{"formula": "NbOBrI", "sg": "#5", "case": "freestanding sheet, layer count 1", "xc": "PBE+D3(BJ)", "electron affinity (EA) [eV]": 4.5}